First-principles data

TiAlN2 in I41/amd, B trapped at a vacancy of Ti, B next to 3 N, one Al atom moved from its own site to a site of Ti, including the vacancy's formation, B taken from α-rhombohedral B, removed Ti referred to the pure element by r²SCAN (remark: not checked against measurements) -> heat of solution without zero-point correction 4.00 eV
aluminum nitride, Ca–Be complex (Ca_Al–Be_Al), charge -1, spin 1/2, about C1 symmetry, nucleus: Ca with 5 N at 2.18 to 2.92 Å, part of the defect, 2.21 Å from the atom with the most spin by r2SCAN on HSE06 geometries -> ⁴³Ca nuclear quadrupole coupling constant -2.19 MHz, Voronoi spin population of the atom 0.051 electrons
SiHI2/PtSi(011) (b < a < c setting, Si-terminated) with 5.1 F/nm² preadsorbed, 1.58 nm² cell by rev-vdW-DF2 -> q_ads (Bader) 0.39 e, adsorbate-induced work function change -0.25 eV, highest harmonic wavenumber of the adsorbate 2177 1/cm
an extra Hf atom in amorphous Si3N4, charge 0, mean over cells' lowest sites by DD-PBE0 on r2SCAN geometries (remark: not checked against measurements; a learned potential made the glass; the guest binds to a flaw of the glass in some cells) -> incorporation energy relative to an isolated Hf atom -6.78 eV
β-gallium(III) oxide in C2/m, no. 12, Li–Hf complex (Li_Ga–Hf_Ga), charge 0, spin 1/2, on the Ga site with 6 O at a mean 2.00 Å and the Ga site with 6 O at a mean 2.00 Å, about C1 symmetry, nucleus: Ga with 4 O at 1.81 to 1.90 Å, 1.9 Å from the atom with the most spin by DD-PBE0 on HSE06 geometries (remark: the isotropic part lacks core polarization) -> isotropic hf interaction constant a of ⁶⁹Ga -85.1 MHz, axial hyperfine coupling constant b of ⁶⁹Ga (with A∥ = a + 2b) 2.36 MHz
first transition state in the aqueous cleavage of the Si-O bond of Si(NH2)3-OSiH3 (a cluster model of silicon oxynitride) by water (helped by NH3), 3 further explicit waters, etchant at 1 mol/L, associative path; at this point: Si-O forms and H transfer by ωB97M-V/SMD//B3LYP-D4 -> Si-O WBO (bond to leaving group) 0.57, IAO charge on the central Si atom 1.74 e, partial charge on the leaving oxygen from intrinsic atomic orbital analysis -1.04 e, Wiberg bond index of the forming Si–O bond 0.37
gas-phase conversion of Hf(NH2)2F2 to Hf(NH2)3F via protonolysis by NH3 with release of HF by ωB97X-D3(BJ) -> Hf–F bond distance (reacting bond, first reactant) 1.92 angstrom, Mayer bond order of the reacting Hf-F bond in the first reactant 0.96, q_Hirshfeld(Hf) in the first reactant 0.90 e, H–N bond length (reacting bond, second reactant) 1.01 angstrom, Mayer bond index for the H-N bond that reacts in the second reactant 1.00
reaction Al(MeCp)Cl2* → AlCl2* + (MeCp)* on Al-terminated D023-ZrAl3(110) by optB88-vdW//rev-vdW-DF2 (remark: this method puts whole depositions too far uphill) -> reaction energy for separately adsorbed reactants and products 0.17 eV